Simulation summary

## TbSCl (space group #129)
PBEsol+U results
largest atomic spin magnetic moment: 5.878 μB

## Na3AuSe2 (space group #167)
GGA-PBEsol results
electron effective mass m*: 0.34 mₑ

## In4P3Te (space group #221)
TM results
heat of formation: -0.02 eV per atom

## HfSn2GeO8 (space group #47)
PET-MAD-S 1.6 (machine-learned potential) results
lowest optical-branch frequency at the BZ center (negative for an imaginary mode): 75.66 cm-1
isotropic average of the lattice thermal conductivity tensor at 300 K: 18.25 W/mK
mean κ_lat of the monoisotopic crystal at T = 300 K: 18.60 W/mK

## CdPbPAs (space group #160)
GGA-PBEsol results
remark: metallic, and in good metals electrons carry most of the heat; the lattice part leaves out scattering by electrons, so may be too high
lowest optical-branch frequency at the BZ center (negative for an imaginary mode): 37.40 cm-1
isotropic average of the lattice thermal conductivity tensor at 300 K: 8.622 W/mK
lattice thermal conductivity κ_⊥ (normal to c) at 300 K: 10.05 W/mK
phonon thermal conductivity along the c-axis at 300 K: 5.771 W/mK
mean κ_lat of the monoisotopic crystal at T = 300 K: 8.719 W/mK

## chalcopyrite LiGaTe2
PET-OMAD-S (machine-learned potential) results
G_VRH: 11.51 GPa
aggregate Young's modulus Y (VRH): 30.35 GPa
elastic constant C11: 36.96 GPa
elastic constant C12: 19.08 GPa
elastic constant C13: 25.20 GPa
elastic constant C33: 40.11 GPa

## Fe2Co3Ge (space group P-3m1), -3% uniaxial strain along [0001]
MACE-MPA-0 (machine-learned potential) results
strain energy: 12.05 meV atom⁻¹
applied uniaxial stress (σ > 0 for tension): -11.39 GPa

## SrV2O6 (space group #12), under biaxial strain of +0.8% in the (010) plane
r²SCAN results
strain energy: 0.436 meV atom⁻¹
average in-plane normal stress (+ tensile, − compressive): 0.676 GPa

## KRb3I4Br2Cl2 (space group #1)
MGGAC results
remark: doubtful
electron effective mass m*: 1.11 mₑ

## NaAuBaSe2 (space group #13)
PET-OMat-S (machine-learned potential) results
mean atomic volume: 31.0 Å3/atom

## Cs4AuCuAs2 (space group #12), -0.75% axial strain in the [100] direction
PET-MAD-S 1.6 (machine-learned potential) results
mean atomic volume: 35.9 Å3/atom

## ZrAu4Zn3 (space group #123)
PET-OMAD-S (machine-learned potential) results
mean atomic volume: 16.5 Å3/atom